DFT results

According to GFN1-xTB (tight binding), ordered Ga0.625Al0.375As in P3m1 (P3m1 order with 38% unlike pairs) has an energy relative to the P3m1 order with 25% unlike pairs of -5.908 meV/atom.

According to r²SCAN+rVV10, NbWMo2Se8 in P-6m2 has a formation energy of -0.76 eV/atom.